* Th$_{2}$NAsO in P3m1, +1.5% equibiaxial strain in (0001), other strain components zero: DFT-r2SCAN energy relative to the unstrained cell 8.287 meV/atom, mean in-plane stress, positive in tension 4.247 GPa
* AgPbO$_{2}$ in P4/mmm: DFT (LDA) volume 14.3 Å³/atom
* ScNi4Ag in F-43m: DFT-r2SCAN energy of formation -0.28 eV/atom
* Rh$_{3}$Pt in Pmm2, in the unit cell of PtAu$_{3}$: DFT-PBEsol (remark: doubtful) electron-phonon coupling constant λ 1.100, electrons' mean free path at 300 K 1.434 nm